Calculated properties

Compound, System, Method, Remark, Result
ZrO2 with the monoclinic P21/c structure and 6.25% cationic substitution by Te, "fully relaxed, single Zr30Te2O64 SQS", HSE06 on r²SCAN+rVV10 geometries, not checked against measurements, theoretical Eg (counting any defect levels) 4.29 eV
(31-40) 180° domain wall in wurtzite BN, "IDB* wall with one kink per 3.5 unit cells, moving by kink propagation, -4% biaxial strain in the basal plane", r²SCAN+rVV10, not checked against measurements; small changes of the gap are unreliable, "theoretical Eg (of a single domain, on the supercell's k-mesh) 5.37 eV; theoretical Eg (with the walls, on the supercell's k-mesh) 5.35 eV; valence band maximum referenced to the monodomain VBM -0.02 eV; ΔEc relative to a single domain -0.05 eV"
"(Zn, W) co-doped rutile TiO2 with 1 Zn and 1 W on Ti sites in 8 formula units", "lowest-energy arrangement identified, zero stress, space group Cm (No. 8)", r²SCAN+rVV10, not checked against measurements; functionals give different space groups, theoretical Eg 2.38 eV
polar o-Hf0.5Zr0.5O2 with 25% of the cations replaced by Ce, "fully relaxed, single Hf12Zr12Ce8O64 SQS", DFT-LDA, not checked against measurements, theoretical Eg (counting any defect levels) 2.01 eV
Ti-doped rocksalt GaN with Ti on 18.8% of cation sites and charge-compensating cation vacancies on 6.25%, "fully relaxed, single Ga36Ti9N48 SQS", DFT-LDA, the same calculation in HSE06 missed its lab check, theoretical Eg (counting any defect levels) 1.27 eV
tetragonal P42/nmc Hf0.5Zr0.5O2 with Ce substituting 12.5% of the cations, "fully relaxed, single Hf14Zr14Ce4O64 SQS", r²SCAN+rVV10, not checked against measurements, theoretical Eg (counting any defect levels) 2.60 eV
B-substituted wurtzite AlN (16.7% of all cation sites) with substitution limited to every second c-plane cation layer, "Al40B8N48 cell relaxed to zero stress, P reversal in 48 f.u., lowest-energy path obtained with no constraints imposed", HSE06 on r²SCAN+rVV10 geometries, -, theoretical Eg (at the transition state) 4.91 eV
polar o-Hf0.5Zr0.5O2 with 6.25% of the cations replaced by Ti, "on a (001) polar-phase template at +2% epitaxial strain, in its own energetically favored orientation, one Hf15Zr15Ti2O64 quasirandom configuration", HSE06 on r²SCAN+rVV10 geometries, not checked against measurements, theoretical Eg (counting any defect levels) 4.75 eV
"Sc-doped layered hexagonal GaN (50% of cation sites, layers held flat)", "in-plane cell vectors of the wurtzite phase's (0001) plane scaled by +1% biaxial strain, one special quasi-random Ga24Sc24N48 cell", r2SCAN meta-GGA, the same calculation in HSE06 missed its lab check, theoretical Eg (counting any defect levels) 1.76 eV
"TiO2 (anatase, 8 f.u.) with Ti partially replaced by 2 Y and 1 Mo", "lowest in energy of the arrangements tried, cell shape and volume relaxed, space group P1", DD-PBE0 on r²SCAN+rVV10 geometries, not checked against measurements; the anatase cell is partly reconstructed, theoretical Eg 3.74 eV
zinc blende AlN with Ca on 8.33% of the cation sites and V on 4.17% of the cation sites, "stress-free, one quasi-random Al42Ca4V2N48 cell", HSE06 on r²SCAN+rVV10 geometries, this method missed its lab check, theoretical Eg (counting any defect levels) 1.58 eV
ZrO2:Yb (12.5 cat%) in the monoclinic P21/c phase with compensating V_O on 3.12% of sites, "fully relaxed, single Zr28Yb4O62 SQS", HSE06 on r²SCAN+rVV10 geometries, not checked against measurements; 4f levels left out, theoretical Eg (counting any defect levels) 4.94 eV
wurtzite Al0.75Sc0.25N with 8.33% Zn and 8.33% Ti on the cation sublattice, "fully relaxed, single Al28Sc12Ti4Zn4N48 SQS", HSE06 hybrid DFT, this method missed its lab check, theoretical Eg (counting any defect levels) 2.97 eV
wurtzite AlN with 4.17% In and 4.17% La on the cation sublattice, "fully relaxed, single Al44In2La2N48 SQS", DFT-LDA, the same calculation in HSE06 missed its lab check, theoretical Eg (counting any defect levels) 3.08 eV
Ge-substituted α-PbO2-type TiO2 (3 Ge_Ti per 8 f.u.), "stress-free P1 structure, one SQS configuration", HSE06 on r²SCAN+rVV10 geometries, not checked against measurements; the α-PbO2-type cell's phonons weren't tested, theoretical Eg 4.04 eV
zinc blende AlN doped with 50% Sc on the cation sites, "fully relaxed, single Al24Sc24N48 SQS", DFT (PBEsol), the same calculation in HSE06 missed its lab check, theoretical Eg (counting any defect levels) 2.66 eV
layered hexagonal (held flat) Al0.67Sc0.33N with Ti on 18.8% of the cation sites and compensating vacancies on 6.25% of the cation sites, "stress-free, one quasi-random Al20Sc16Ti9N48 cell", DFT-LDA, the same calculation in HSE06 missed its lab check, theoretical Eg (counting any defect levels) 0.87 eV
beryllium-doped tetragonal Hf0.5Zr0.5O2 (space group P42/nmc) with Be on 3.12% of its cation sites and compensating vacancies on 1.56% of its O sites, "on a (001) polar-phase template at +2% epitaxial strain, in its own energetically favored orientation, one Zr16Hf15BeO63 quasirandom configuration", DFT (PBEsol), "not checked against measurements; the tetragonal cell is distorted, and is tetragonal only on average", theoretical Eg (counting any defect levels) 4.05 eV
polar orthorhombic (Pca21) Hf0.5Zr0.5O2 with Sn on 6.25% of the cation sites and uncompensated vacancies on 1.56% of the O sites, "stress-free, one quasi-random Hf15Zr15Sn2O63 cell", r2SCAN meta-GGA, not checked against measurements, theoretical Eg (counting any defect levels) 2.98 eV
perovskite cell of 4 SrTiO3 units with co-substitution of 1 Sr by La and 1 Ti by Al, "lowest-energy configuration found, (110) film coherently strained to SrRuO3, space group P1", DFT-LDA, not checked against measurements; for one orientation of the dopants, theoretical Eg 2.00 eV
3-layer stack of α-In2Se3 (fourfold side down) in AbBcA CbBaC AbBcA stacking, "atomic planes listed from the bottom, A/B/C for anions and a/b/c for cations", DFT-LDA, "not checked against measurements; rough, as the gap is nearly or fully closed; a negative gap means that bands overlap", theoretical Eg -0.08 eV
tetragonal P42/nmc HfO2 with Si substituting 6.25% of the cations, "on a (001) polar-phase template at 0% epitaxial strain, in its own energetically favored orientation, one Hf30Si2O64 quasirandom configuration", HSE06 on r²SCAN+rVV10 geometries, "not checked against measurements; the tetragonal cell is distorted, and is tetragonal only on average", theoretical Eg (counting any defect levels) 6.25 eV
"Pca2₁ ZrO2 with 3.12% Sr on cation sites, compensated by vacancies on 1.56% of O sites", "(001)-oriented film at -3% epitaxial strain, biaxial, one Zr31SrO63 special quasirandom structure, uniform switching through the Pbcm phase, oxygen ions passing through the cation planes", HSE06 on r²SCAN+rVV10 geometries, -, theoretical Eg (at the transition state) 4.80 eV
rutile TiO2 supercell (8 formula units) with 2 La substituting for Ti and 2 F for O, "lowest in energy of the arrangements tried, cell shape and volume relaxed, space group P1", r²SCAN+rVV10, not checked against measurements; the rutile cell is partly reconstructed, theoretical Eg 3.11 eV
"HfO2 (monoclinic, P21/c)", "on a (011) polar-phase template at -3% epitaxial strain, each phase in its own minimum-energy orientation", HSE06 on r²SCAN+rVV10 geometries, not checked against measurements, theoretical Eg 5.92 eV
tetragonal (P42/nmc) ZrO2 with Gd on 6.25% of the cation sites and compensating vacancies on 1.56% of the O sites, "clamped to the polar phase's (001) plane at +2% biaxial strain, in its own lowest orientation, one quasi-random Zr30Gd2O63 cell", HSE06 on r²SCAN+rVV10 geometries, "not checked against measurements; the tetragonal cell is distorted, and is tetragonal only on average; 4f levels left out", theoretical Eg (counting any defect levels) 5.59 eV
"polar orthorhombic (Pca21) Hf0.5Zr0.5O2 with Al on 6.25% of the cation sites, Si on 3.12% of the cation sites and compensating vacancies on 1.56% of the O sites", "stress-free, one quasi-random Zr15Hf14Al2SiO63 cell", r2SCAN meta-GGA, not checked against measurements; the polar phase is strongly distorted, theoretical Eg (counting any defect levels) 4.09 eV
"Gd-substituted rutile TiO2 (16-f.u. supercell, 2 Gd_Ti, 1 oxygen vacancy)", "lowest in energy of the arrangements tried, cell shape and volume relaxed, space group P1", HSE06 on r²SCAN+rVV10 geometries, not checked against measurements; the rutile cell is partly reconstructed; the rutile cell can't hold a distortion that may lower it; 4f levels left out, theoretical Eg 3.73 eV
magnesium-doped tetragonal HfO2 (space group P42/nmc) with Mg on 3.12% of its cation sites and compensating vacancies on 1.56% of its O sites, "fully relaxed, single Hf31MgO63 SQS", DFT (PBEsol), "not checked against measurements; the tetragonal cell is distorted, and is tetragonal only on average", theoretical Eg (counting any defect levels) 4.35 eV
zinc blende AlN doped with 16.7% Sc on the cation sites, "fully relaxed, single Al40Sc8N48 SQS", HSE06 on r²SCAN+rVV10 geometries, this method missed its lab check, theoretical Eg (counting any defect levels) 4.35 eV
wurtzite Al0.75Sc0.25N with 16.7% Ga on the cation sublattice, "film orientation (0001), biaxial strain -2%, one Al28Sc12Ga8N48 SQS, switching path: uniform, via layered hexagonal", HSE06 on r²SCAN+rVV10 geometries, -, theoretical Eg (at the transition state) 3.16 eV
zinc blende Al0.67Sc0.33N doped with 16.7% Lu on the cation sites, "fully relaxed, single Al24Sc16Lu8N48 SQS", HSE06 on r²SCAN+rVV10 geometries, this method missed its lab check, theoretical Eg (counting any defect levels) 3.65 eV